Formula; Symmetry; Case; Functional; Remark; Surface energy [J/m²]
BeCdSn2Sb4(1 1 2) surface; I-42m, no. 121; -; r²SCAN+rVV10; -; 0.69
Sc5Si6; Cmmm; (151) surface; r2SCAN; -; 1.22
Sc7Ru2Te2(0 3 1) surface; Imm2, no. 44; -; r2SCAN; -; 0.95
Y3IrO6; R-3; (0001) surface; r2SCAN; may be polar; 1.33
Y5Ge3(10-12) surface; P6_3/mcm, no. 193; -; r2SCAN; -; 1.16
K2LiInAs2(0 1 0) surface; Cmce, no. 64; -; r2SCAN; -; 0.16
ThFe4Co; P-6m2; (10-10) surface; r2SCAN; -; 1.90
Cu2CdSiTe2S2(1 1 1) surface; Fmm2, no. 42; -; r2SCAN; -; 0.33
Y6Te2S(0 1 1) surface; P2_1/c, no. 14; -; r2SCAN; -; 0.92
PbSnTeSe; R3m; (11-20) surface; r²SCAN+rVV10; -; 0.44
Cu3AsSe2S2(1 1 0) surface; Pmn2_1, no. 31; -; r2SCAN; -; 0.24
Ca2Pt6As3(21-30) surface; P-62m, no. 189; -; r2SCAN; -; 1.03
InSn2S4(2 0 1) surface; Cmmm, no. 65; -; r²SCAN+rVV10; -; 0.38
Bi2GeO5; Cmc21; (111) surface; r²SCAN+rVV10; -; 1.07
Ta2Cr; I4/mmm; (001) surface; r²SCAN+rVV10; -; 3.00
Y2SiTe(10-17) surface; R-3m, no. 166; -; r²SCAN+rVV10; -; 0.99